Computed values

## product complex of the gas-phase oxygen transfer Ir(EtCp) + N2O → IrO(EtCp) + N2, in the S = 1 spin state
PBE0-D3(BJ)//ωB97X-D3(BJ) results
remark: not checked against measurements; strong spin-orbit coupling is left out
H(298 K) − ΣH(free reactants, 298 K): -347.0 kJ mol⁻¹

## post-reaction complex for the gas-phase ligand metathesis ZrF4 + SiH2Cl2 → ZrClF3 + SiH2ClF, spin-zero state
PBE0-D3(BJ)//ωB97X-D3(BJ) results
remark: not checked against measurements
H(298 K) − ΣH(free reactants, 298 K): -48.1 kJ mol⁻¹